Computed values

A N-on-O substitution (N_O) in LaYO₃ (P6̄m2) (1 in every 18 substituted) was studied in PBEsol, where its M_tot per cell equals 1 μ_B and its highest spin magnetic moment among all atomic sites equals 0.692 μ_B.

Within r2SCAN, a N-on-S substitution (N_S) (site 1 of 3) in Cd₅ZnS₆ (P31m) (1 in every 18 substituted) (remark: doubtful) is found to have a M_tot per cell of 0.251 μ_B and a highest spin magnetic moment among all atomic sites of 0.087 μ_B.

A Mn-on-Cu substitution (Mn_Cu) (site 1 of 2) in ordered CuIn₀.₅Al₀.₅S₁.₅Se₀.₅ (P1) (1 in every 8 substituted) was studied in PBEsol, where its M_tot per cell equals 4.059 μ_B and its highest spin magnetic moment among all atomic sites equals 3.674 μ_B.

A neutral missing Zn atom (v_Zn) (site 2 of 3) in ordered Mg₀.₃₇₅Cd₀.₂₅Zn₀.₃₇₅O (Cm) (supercell of 32 atoms) was studied in LDA (remark: doubtful: the moment doesn't fit the electron count, so bands are partly filled on this k-mesh), where its M_tot per cell equals 1.805 μ_B and its highest spin magnetic moment among all atomic sites equals 0.384 μ_B.

Within r2SCAN, a neutral missing H atom (v_H) (site 1 of 2) in Li₂H₄O₂BrI (Pmm2) (supercell of 40 atoms) (remark: doubtful: the cell isn't fully relaxed) is found to have a M_tot per cell of 0.999 μ_B and a highest spin magnetic moment among all atomic sites of 0.376 μ_B.

A Nb-on-W substitution (Nb_W) (next to 6 Se) in ordered W₀.₇₅Mo₀.₂₅Se₀.₇₅Te₁.₂₅ (P3m1) (1 in every 9 substituted) was studied in LDA (remark: doubtful), where its M_tot per cell equals 0.011 μ_B and its highest spin magnetic moment among all atomic sites equals 0.002 μ_B.

Within r2SCAN, a Co-on-Cu substitution (Co_Cu) (site 1 of 2) in Ba₂YCu₄O₈ (Y124) (x_Co = 12.5%) (remark: doubtful) is found to have a M_tot per cell of 3.008 μ_B.

Within mTASK, a Sn-on-Al substitution (Sn_Al) (site 1 of 2) in ordered Sc₀.₅Al₀.₅N (P3m1) (1 in every 8 substituted) (remark: doubtful: the moment doesn't fit the electron count, so bands are partly filled on this k-mesh) is found to have a M_tot per cell of 0.875 μ_B and a highest spin magnetic moment among all atomic sites of 0.175 μ_B.

A Ge-on-Bi substitution (Ge_Bi) in Bi₆MoO₁₂ (R3̄) (1 in every 18 substituted) was studied in r2SCAN+D3(BJ), where its M_tot per cell equals 1 μ_B and its highest spin magnetic moment among all atomic sites equals 0.483 μ_B.

Within PBEsol, a neutral missing Mn atom (v_Mn) in HfMnO₄ (P2/c) (supercell of 24 atoms) (remark: not the ground state) is found to have a M_tot per cell of 5 μ_B and a highest spin magnetic moment among all atomic sites of 1.990 μ_B.

A neutral missing Cs atom (v_Cs) (site 2 of 2) in ordered Cs₀.₇₅K₀.₂₅Cl (Cmmm) (supercell of 32 atoms) was studied in LDA, where its M_tot per cell equals 0.951 μ_B and its highest spin magnetic moment among all atomic sites equals 0.119 μ_B.

A Mn-on-Ge substitution (Mn_Ge) in Hf₃Ge₂ (P4/mbm) (1 in every 12 substituted) was studied in r2SCAN (remark: doubtful), where its M_tot per cell equals 2.696 μ_B.

Within TM, an As-on-S substitution (As_S) (site 1 of 3) in Ba₂HfS₄ (P2₁/m) (1 in every 16 substituted) is found to have a M_tot per cell of 1 μ_B and a highest spin magnetic moment among all atomic sites of 0.321 μ_B.

A Bi-on-Ti substitution (Bi_Ti) in Mg₂TiO₄ (Pbam) (1 in every 4 substituted) was studied in MN15-L (remark: doubtful), where its M_tot per cell equals 0.500 μ_B and its highest spin magnetic moment among all atomic sites equals 0.168 μ_B.

A P-on-O substitution (P_O) (site 1 of 3) in Mg₃V₂O₈ (Cmce) (1 in every 16 substituted) was studied in LAK, where its M_tot per cell equals 1 μ_B and its highest spin magnetic moment among all atomic sites equals 0.381 μ_B.

A Mo-on-Sn substitution (Mo_Sn) in pyrite-type SnO₂ (Pa3̄) (x_Mo = 6.25%) was studied in r2SCAN, where its M_tot per cell equals 1.926 μ_B and its highest spin magnetic moment among all atomic sites equals 1.273 μ_B.

A Cl-on-O substitution (Cl_O) (site 2 of 3) in BaHfAs₂O₈ (C2/m) (1 in every 24 substituted) was studied in r2SCAN, where its M_tot per cell equals 1.001 μ_B and its highest spin magnetic moment among all atomic sites equals 0.248 μ_B.

Within r2SCAN+D3(BJ), a neutral missing Ta atom (v_Ta) in KLi₆TaO₆ (R3̄m) (supercell of 56 atoms) is found to have a M_tot per cell of 5 μ_B and a highest spin magnetic moment among all atomic sites of 0.688 μ_B.

Within PBEsol, a neutral missing Te atom (v_Te) (next to 6 Sr) in ordered Sr₀.₈Ca₀.₂Te (I4/mmm) (supercell of 30 atoms) (remark: doubtful) is found to have a M_tot per cell of 0.168 μ_B and a highest spin magnetic moment among all atomic sites of 0.007 μ_B.

Within LDA, a Sn-on-Cu substitution (Sn_Cu) in AgCu₂PS₄ (Pmn2₁) (1 in every 8 substituted) (remark: doubtful) is found to have a M_tot per cell of 0.000 μ_B and a highest spin magnetic moment among all atomic sites of 0.000 μ_B.

Within r2SCAN+D3(BJ)-ATM, As substituting for S (site 3 of 3) in La3CuSnS7 (P63) (1 in 28) is found to have a M_tot per cell of 1 μ_B and a highest spin magnetic moment among all atomic sites of 0.268 μ_B.

Within v2-sregTM, a Hf-on-Sc substitution (Hf_Sc) in ScCrS₃ (R3̄) (1 in every 6 substituted) is found to have a M_tot per cell of 18.94 μ_B and a highest spin magnetic moment among all atomic sites of 3.003 μ_B.

A neutral missing O atom (Va_O) in a sheet of VOF₃ (supercell of 40 atoms) was studied in LDA, where its M_tot per cell equals 2 μ_B.

Within HSE06, a neutral missing Al atom (v_Al) (next to 1 N) in Al₃NP₂ (P6₃mc) (supercell of 48 atoms) (remark: doubtful) is found to have a M_tot per cell of 0.500 μ_B and a highest spin magnetic moment among all atomic sites of 0.072 μ_B.

Within LDA, a Cu-on-Ni substitution (Cu_Ni) (site 3 of 3) in Mn₂Fe₄Pt₃Ni₃ (P4mm) (x_Cu = 16.7%) (remark: doubtful: differences from other cells or methods may come from unequal k-meshes, smearings or other settings) is found to have a M_tot per cell of 40.66 μ_B and a highest spin magnetic moment among all atomic sites of 3.310 μ_B.

A Na-on-Mg substitution (Na_Mg) in MgVO₂ (I4₁/amd) (1 in every 8 substituted) was studied in LAK (remark: doubtful), where its M_tot per cell equals 0.495 μ_B and its highest spin magnetic moment among all atomic sites equals 2.492 μ_B.

A Sn-on-Al substitution (Sn_Al) in CaAl₂B₂O₇ (R32) (1 in every 8 substituted) was studied in TASK, where its M_tot per cell equals 0.997 μ_B and its highest spin magnetic moment among all atomic sites equals 0.348 μ_B.

An O-on-N substitution (O_N) in NiCN₂ (Cmcm) (1 in every 16 substituted) was studied in vdW-DF-C09 (remark: doubtful), where its M_tot per cell equals 0.009 μ_B and its highest spin magnetic moment among all atomic sites equals 1.101 μ_B.

An Er-on-W substitution (Er_W) in tetragonal WO₃ (P4/nmm) (x_Er = 25%) was studied in HLE17, where its M_tot per cell equals 6 μ_B and its highest spin magnetic moment among all atomic sites equals 2.771 μ_B.

A neutral missing F atom (v_F) (site 1 of 4) in TlInTiF₆ (Cm) (supercell of 36 atoms) was studied in r2SCAN, where its M_tot per cell equals 1 μ_B and its highest spin magnetic moment among all atomic sites equals 0.535 μ_B.

Within LDA, a Co-on-Cr substitution (Co_Cr) in NaCrSe₂ (P3̄m1) (1 in every 9 substituted) is found to have a M_tot per cell of 24 μ_B and a highest spin magnetic moment among all atomic sites of 3.345 μ_B.

Within r2SCAN, a neutral Ga-on-Ta antisite in TaMnGa2 (P4/mmm) (32-atom cell) (remark: doubtful) is found to have a M_tot per cell of 26.07 μ_B.